Calculated properties

Calculations on S solute atom at the [1-10]-axis Σ3 symmetric tilt CSL boundary on the (112) plane of bcc Mo (lowest-energy site, one solute atom per 0.73 nm²) with r²SCAN yield a distance from the S solute to the nearest Mo atom of 2.55 Å, a QTAIM charge of the S solute of -1.08 e and a site volume of the S solute from Voronoi tessellation of 15.3 Å³.